crystal	symmetry	case	functional	result
ZrTiTe4	P2/m	+2.4% biaxial strain in the (100) plane	HSE06+D3(BJ)	wavenumber of the lowest-lying optical phonon at the Brillouin zone centre (negative if imaginary) 73.54 cm^-1
La4Te3SeCl4	Fmm2	-	HSE06+D3(BJ)	calculated band gap 2.68 eV